First-principles data

Q: What does isotropic Eliashberg theory in r2SCAN give for Y3C (Immm)?
A: The isotropic Migdal–Eliashberg critical temperature is 4.1 K.

Task: estimate the isotropic Eliashberg theory in r2SCAN result for Zr4Al5 (I4/mmm, No. 139).
Answer: isotropic Migdal–Eliashberg critical temperature 1.2 K

Q: What does isotropic Eliashberg theory in r2SCAN give for AcSi3 (P63/mmc)?
A: The isotropic Migdal–Eliashberg critical temperature is 3.4 K.

Q: What does isotropic Eliashberg theory in r2SCAN give for Ti4AlN2 (Cmcm, No. 63)?
A: The isotropic Migdal–Eliashberg critical temperature is 0.2 K.

Q: What does isotropic Eliashberg theory in r2SCAN give for Li3Sc5S8 (R-3m, No. 166)?
A: The isotropic Migdal–Eliashberg critical temperature is 0.0 K.

Q: What does isotropic Eliashberg theory in r2SCAN give for ThCu4Au (F-43m, No. 216)?
A: The isotropic Migdal–Eliashberg critical temperature is 0.0 K.

Task: estimate the isotropic Eliashberg theory in r2SCAN result for Nb4N5 (I4/m, No. 87).
Answer: isotropic Migdal–Eliashberg critical temperature 15.8 K

Q: What does isotropic Eliashberg theory in r2SCAN give for ZrNbSi (I4/mmm, No. 139) (spin-orbit: if heavy)?
A: The isotropic Migdal–Eliashberg critical temperature is 0.0 K.